Simulation summary

compound; symmetry; case; theory; result
LiIrS2; P-3m1; temperature: 300; Boltzmann equation in r²SCAN; κl,avg (300 K, phonon BTE, r2SCAN) 13.20 W/(m·K)
CeHf3N4; No. 166; -; PBEsol; electron-phonon resistivity at 300 K 13.2 μΩ·cm